First-principles data

Calculations on Y2O2Te in I4/mmm, no. 139 with DFT-r2SCAN yield an electron effective mass m* of 1.72 m₀.
Calculations on PbHg4Te5 in I-4m2, no. 119 with DFT-r2SCAN (remark: doubtful: the gap is so narrow that the bands may be inverted) yield an electron effective mass m* of 0.10 m₀.